{"compound": "K3Sb", "space_group": "P63/mmc", "method": "DFT-r2SCAN", "electron effective mass m* [m_e]": 0.17}
{"compound": "rutile SnO2", "space_group": "P42/mnm", "experimental value": "electron mass 0.3 m_e (density-of-states)", "method": "DFT-PBEsol", "electron effective mass m* [m_e]": 0.18}